orthorhombic MgNb2S4 (space group Pnnm) by HSE -> computed maximum gap around the Fermi energy 0.929 eV, computed electronic gap between occupied and empty levels 0.929 eV
CuBiSeTe, sheet by DFT-LDA -> ionization potential (IP) 5.18 eV
tetragonal BaBi4O6Cl2 (space group I4/mmm), substitutional bromine impurity at the chlorine site, 1/4 substitution by r²SCAN+D3(BJ) -> cell parameter a 3.943 angstrom, lattice parameter c 31.73 angstrom, mean dopant–neighbour distance over the 21 closest atoms 3.658 angstrom, volumetric strain based on volume per atom 1.241 %
Ca2YAg (space group P4mm) by optB88-vdW -> electronic density of states near the Fermi level (within about 0.2 eV) 1.099 states/eV per atom, ⟨vF⟩ 2.505 10⁵ m/s
orthorhombic HfRuSi (space group Pnma), (100) facet, slab thickness = 12.7 Å by GGA-PBEsol -> electronic density of states near the Fermi level (within about 0.2 eV) 0.680 states/eV per atom
Ta2Mo5 (space group I4/mmm), (101) surface, 9.4 Å film by r²SCAN -> average distance from each atom to its closest neighbor 2.636 angstrom, film thickness measured between the outermost atomic centers 8.645 angstrom, separation of the closest pair of atoms 2.486 angstrom
rhombohedral In2Ga3Al2P7 (space group R3m) by TPSSh -> computed maximum gap around the Fermi energy 1.771 eV, computed electronic gap between occupied and empty levels 1.771 eV
orthorhombic TaCo5 (space group Cmmm), (100) facet, slab thickness = 7.1 Å by r²SCAN+rVV10 -> computed E_gap 0.00 eV
B4 MgSe, substitutional phosphorus impurity at the selenium site, 1/24 substitution by r²SCAN -> total spin moment per cell 1 μ_B, maximum local spin moment 0.461 μ_B
orthorhombic YTaN2 (space group Pnma) by GGA-PBEsol -> volume 12.3 Å³ per atom
monoclinic Pd5Ni7 (space group C2/m), (100) facet, slab thickness = 5.8 Å by r²SCAN -> electronic density of states near the Fermi level (within about 0.2 eV) 0.852 states/eV per atom, spin polarization ratio near the Fermi energy -69.28 %, maximum local spin moment 1.178 μ_B
Mg5In (space group Amm2), (100) surface, 6.5 Å film by r²SCAN+SOC -> computed E_gap 0.00 eV
Cu2ZrS3, As substituting for S (next to 2 Cu and 2 Zr) in a sheet, 1 in 18 by GAM -> E_vac − EF 5.60 eV
ScZr2P (space group Cmcm) by HSE (remark: doubtful: it includes the strain energy of another functional's geometry) -> formation energy per atom -0.92 eV/atom
orthorhombic KLiCu2Cl4 (space group I222), neutral chlorine vacancy, 32 atoms per supercell by MS1 -> total spin moment per cell 0.999 μ_B
tetragonal IrPt (space group I41/amd), (001) facet, slab thickness = 3.9 Å by DFT-LDA (remark: doubtful) -> electronic density of states near the Fermi level (within about 0.2 eV) 1.594 states/eV per atom